Simulation summary

formula; case; functional; negative of the reaction energy for O2 uptake [eV per molecule]; first-step gravimetric O2 capacity [%]
1T-vanadium(IV) sulfide; species: O2; r2SCAN; 4.97; 12.2